Computed values

HfTaTi2O8 in Cmmm | PBEsol | crystal density 7.124 g/cm^3 | nearest-neighbor distance averaged over all atoms 1.994 Å | lattice constant a 6.636 Å | cell parameter along the b axis 6.679 Å | lattice constant c 6.133 Å | mean distance between the tantalum site and the 6 closest atoms 1.994 Å
TiNbVN3 in Imm2, +1.5% uniaxial strain along [100] | PBE | magnetic moment 0.12 Bohr magnetons per atom